At the HSE06@PBE level, a (101)-oriented surface of yttrium oxychloride (space group P4/nmm) (6.6 Å film) shows a calculated band gap of 5.93 eV.

At the PBE+D3(BJ) level, an isolated sheet of Cd<sub>2</sub>AsI (space group P3m1) (1 layer) shows an electron affinity of 3.84 eV.

At the DFT (PBEsol) level, a slab cut parallel to the (111) plane of rhodium metal (about 11 Å thick, with Au for the outermost Rh) shows a work function of 5.29 eV.

According to r2SCAN+D3(BJ), an isolated sheet of HfSnS<sub>2</sub>Se<sub>2</sub> (space group P2/m) (1 layer) has a formation energy of -1.00 eV per atom.

According to DFT (PBE), sulfur substituting for bromine (S<sub>Br</sub>) in potassium bromide (space group R-3m) (under -2.4% of biaxial strain in the (111) plane, 1 in 16) has a lattice constant a of 4.611 Å, a lattice constant c of 11.87 Å, a mean distance from the doped site to its 6 nearest neighbours of 3.290 Å and a change in volume per atom of 0.005 %.

At the HSE06+D3(BJ) level, Na<sub>2</sub>BiSbO<sub>6</sub> (space group R3) shows a calculated band gap of 3.13 eV.

At the DFT (PBE) level, the (010) surface of SnGeSeTe (space group Cm) (6.3 Å film) shows an ionization energy of 4.57 eV.

According to PBE+D3(BJ), an isolated sheet of NbWSe<sub>4</sub> (space group Cm) (3 layers) has a mean distance to the nearest neighbour of 2.546 Å, a height between the outermost atoms of 15.96 Å and a mean spacing of the layers of 6.249 Å.

At the DFT (PBEsol) level, niobium substituting for hafnium (Nb<sub>Hf</sub>) in ferroelectric orthorhombic hafnia (1 in 8) shows a lattice constant a of 5.217 Å, a lattice constant b of 5.002 Å, a lattice constant c of 5.037 Å, a mean distance from the doped site to its 7 nearest neighbours of 2.115 Å and a change in volume per atom of -0.610 %.

At the DFT (PBE) level, the (010) surface of marcasite FeTe2 (space group Pnnm) (9.4 Å film) (remark: doubtful) shows a mean distance to the nearest neighbour of 2.501 Å, a distance between the film's outermost nuclei of 8.176 Å and a shortest distance between two atoms of 2.431 Å.

According to DFT (PBEsol), the (001) surface of TaW2 (space group Fmmm) (13.5 Å film) has a work function of 4.90 eV.

At the DFT (PBE) level, the neutral oxygen vacancy (V<sub>O</sub>) (site 2 of 4) in TiIr<sub>3</sub>O<sub>8</sub> (space group P2/m) (24-atom cell) shows a mean outward shift of the defect site's first shell of neighbours of 0.006 Å and a largest shift of a host atom of 0.148 Å.

At the DFT (PBEsol) level, fluorine substituting for oxygen (F<sub>O</sub>) (3-fold site) in ordered Sn<sub>0.5</sub>Si<sub>0.5</sub>O<sub>2</sub> (space group Cmmm) (1 in 16) shows a lattice constant a of 6.461 Å, a lattice constant b of 6.479 Å, a lattice constant c of 2.937 Å, a mean distance from the doped site to its nearest neighbour of 1.739 Å and a change in volume per atom of 3.107 %.

At the DFT (PBE) level, antimony substituting for magnesium (Sb<sub>Mg</sub>) (site 2 of 3) in Mg<sub>3</sub>Al<sub>2</sub>O<sub>6</sub> (space group R3m) (1 in 12) shows a net spin moment of the cell of 1 μB and a largest spin moment on one atom of 0.404 μB.

At the CHGNet 0.3.0 (machine-learned potential) level, a (100)-oriented surface of ordered In<sub>0.8</sub>Ga<sub>0.2</sub>As (space group Imm2) (4.3 Å film) shows a surface energy of 0.18 J/m².

At the r2SCAN meta-GGA level, the (11-20) surface of HgZnSeTe (space group R3m) (4.3 Å film) shows an ionization energy of 5.56 eV.